Calculations on cubic O3Re (+1.5% uniaxial strain along [111]) with DFT-HSE06 yield a near-Fermi-level density of states (DOS, window half-width ≈ 0.2 eV) of 0.174 states/eV per atom and a Fermi-surface average of vF of 10.82 10⁵ m/s.
With DFT-r2SCAN, we obtain for Mo3Nb3Pt2 (R32, rhombohedral) a near-Fermi-level density of states (DOS, window half-width ≈ 0.2 eV) of 1.045 states/eV per atom.
Calculations on Ag2Au2La (I4/mmm, tetragonal) with DFT-r2SCAN yield a near-Fermi-level density of states (DOS, window half-width ≈ 0.2 eV) of 0.418 states/eV per atom, an isotropically averaged Drude plasma energy of 4.885 eV, an intraband plasma frequency ωp (E ∥ ab) of 4.446 eV, a c-axis Drude plasma frequency of 5.661 eV, a direction-averaged ρλ of 15.44 10⁻¹⁶ Ω m² and a ρλ figure of merit for basal-plane transport of 18.40 10⁻¹⁶ Ω m².
With TM, we obtain for Mg4TiAg (P4/mmm) (on the lattice of Mg4ScAg) a near-Fermi-level density of states (DOS, window half-width ≈ 0.2 eV) of 0.677 states/eV per atom.
Calculations on Al2Si (P-3m1, trigonal) with r²SCAN+rVV10 yield a near-Fermi-level density of states (DOS, window half-width ≈ 0.2 eV) of 0.309 states/eV per atom and a Fermi-surface average of vF of 10.88 10⁵ m/s.
With r²SCAN+rVV10, we obtain for Hf4RhIn (P4/mmm) (+2.4% biaxial strain in the (001) plane) a near-Fermi-level density of states (DOS, window half-width ≈ 0.2 eV) of 0.588 states/eV per atom.
With DFT-HSE06, we obtain for GaHgIrRh (F-43m, cubic) a near-Fermi-level density of states (DOS, window half-width ≈ 0.2 eV) of 0.265 states/eV per atom, a Fermi-surface average of vF of 8.373 10⁵ m/s, a G_VRH of 41.87 GPa, a Young's modulus (Voigt–Reuss–Hill average) of 117.6 GPa, an elastic constant C11 of 263.3 GPa and an elastic constant C12 of 176.1 GPa.
Calculations on BaSnTe (P-6m2, hexagonal) with N12 yield a near-Fermi-level density of states (DOS, window half-width ≈ 0.2 eV) of 0.546 states/eV per atom, a Fermi-surface average of vF of 5.984 10⁵ m/s, an isotropically averaged Drude plasma energy of 4.258 eV, an intraband plasma frequency ωp (E ∥ ab) of 4.266 eV, a c-axis Drude plasma frequency of 4.241 eV and a direction-averaged ρλ of 18.49 10⁻¹⁶ Ω m².
With HISS, we obtain for InGaSbN (P4/nmm) a near-Fermi-level density of states (DOS, window half-width ≈ 0.2 eV) of 0.195 states/eV per atom, an elastic constant C11 of 99.17 GPa, an elastic constant C12 of 122.3 GPa, an elastic constant C13 of 37.87 GPa, an elastic constant C33 of 47.76 GPa and an elastic constant C44 of 39.50 GPa.
Calculations on AgCaSi2Zn (I-4m2, tetragonal) (+1.5% biaxial strain in the (001) plane) with DFT-r2SCAN yield a near-Fermi-level density of states (DOS, window half-width ≈ 0.2 eV) of 0.198 states/eV per atom, a strain-induced change in total energy of 3.757 meV per atom and an average of the two in-plane principal stresses (tension taken as positive) of 2.176 GPa.
Calculations on AlN2STi4 (P-6m2, hexagonal) (on the lattice of Ti4AlC2S) with HSE12s yield a near-Fermi-level density of states (DOS, window half-width ≈ 0.2 eV) of 0.431 states/eV per atom.
With rVV10, we obtain for GeScSe3 (Cmc21, orthorhombic) a near-Fermi-level density of states (DOS, window half-width ≈ 0.2 eV) of 0.337 states/eV per atom.
Calculations on ordered In0.25Ga0.75P0.5Sb0.5 (Pm, monoclinic) (-1.5% uniaxial strain along [100]) with DFT-r2SCAN yield a near-Fermi-level density of states (DOS, window half-width ≈ 0.2 eV) of 0.027 states/eV per atom, a strain-induced change in total energy of 2.253 meV per atom and an applied uniaxial stress (σ > 0 for tension) of -1.892 GPa.
Calculations on CuGeSr (P-6m2, hexagonal) with HISS yield a near-Fermi-level density of states (DOS, window half-width ≈ 0.2 eV) of 0.481 states/eV per atom and a Fermi-surface average of vF of 6.008 10⁵ m/s.
Calculations on Au3Pt2 (R-3m, rhombohedral) (+1% biaxial strain in the (0001) plane) with DFT (LDA) yield a near-Fermi-level density of states (DOS, window half-width ≈ 0.2 eV) of 0.483 states/eV per atom.
Calculations on Al3AsGaN3 (P3m1, trigonal) (-2.4% biaxial strain in the (0001) plane) with LAK yield a near-Fermi-level density of states (DOS, window half-width ≈ 0.2 eV) of 0.173 states/eV per atom.